Within r2SCAN meta-GGA, Ba6CuAg2 (space group P21/c) is found to have a formation energy of -0.09 eV per atom.
BaNiCuAs2 (space group I-4m2) was studied in r2SCAN meta-GGA, where its formation energy equals -0.67 eV per atom.